{"compound": "As2 B3 Ga1 Sb2", "space_group": "Cm", "method": "r2SCAN", "minimum first-shell distance around B [angstrom]": 2.103, "maximum first-shell B–neighbour separation r_max [angstrom]": 2.386}